Simulation summary

CoCuRbF₇ [P-1, no. 2] / r2SCAN+U / largest atom-resolved magnetic moment: 3.04 μB / net magnetization: 0.17 T